First-principles data

compound, system, functional, remark, "E_seg,min (bulk interstitial reference in CoSi2, negative = bound) [eV]"
interstitial H at the coincidence interface of Si-terminated CoSi2(111) with Ta-terminated WC-type TaN(0001), "one solute atom per 0.86 nm², matched at 7:12 surface cells, rotated by 10.9°, TaN strained by -2.2% and -2.2%", RPBE, "not checked against measurements; an idealized interface, with no sites tried inside the TaN", -1.18